formula; space group; method; formation energy per atom [eV per atom]
ordered Sn0.6Ge0.4; I-4, tetragonal; DFT (r2SCAN); 0.03
KAg4Fe3F14; R-3m, rhombohedral; DFT (r2SCAN); -2.14
MgGe2Se5; P2_1, monoclinic; r²SCAN+rVV10; -0.55
Sc6Ga2B; Fm-3m, cubic; DFT (r2SCAN); -0.44